Within DFT (r2SCAN), Pb5Ge2Sn3 (Imm2) (-1% biaxial strain in the (010) plane) is found to have a distance from tin to the furthest atom in its first coordination sphere of 2.903 angstrom and an out-of-plane strain normal to (010) of 0.903 %.

Sn5CdTe6 (C2/m) (+3% biaxial strain in the (001) plane) was studied in DFT (r2SCAN), where its distance from tin to the furthest atom in its first coordination sphere equals 3.259 angstrom and its out-of-plane strain normal to (001) equals -3.134 %.

Within hybrid DFT (HSE06), Pb3Sn3STe5 (Cm) (-0.8% biaxial strain in the (001) plane) is found to have a distance from tin to the furthest atom in its first coordination sphere of 3.660 angstrom and an out-of-plane strain normal to (001) of 0.455 %.

Within rev-vdW-DF2, SnPb3S4 (Pmm2) (-2.4% uniaxial strain along [010]) is found to have a distance from tin to the furthest atom in its first coordination sphere of 3.233 angstrom and a mean transverse strain ε_trans of 0.803 %.

α-PbO2-type SnO2 (+1.2% uniaxial strain along [001]) was studied in hybrid DFT (HSE06), where its distance from tin to the furthest atom in its first coordination sphere equals 2.101 angstrom and its mean transverse strain ε_trans equals -0.377 %.

Within HSE06+D3, PtSn2S6 (C2/m) (-1% biaxial strain in the (001) plane) is found to have a distance from tin to the furthest atom in its first coordination sphere of 2.556 angstrom and an out-of-plane strain normal to (001) of 0.837 %.

Sn (Cmcm) (-3% biaxial strain in the (001) plane) was studied in DFT (r2SCAN), where its distance from tin to the furthest atom in its first coordination sphere equals 2.878 angstrom and its out-of-plane strain normal to (001) equals 2.162 %.

Within DFT (r2SCAN), SnGeSi4N8 (Pm) (-0.5% uniaxial strain along [100]) is found to have a distance from tin to the furthest atom in its first coordination sphere of 2.018 angstrom.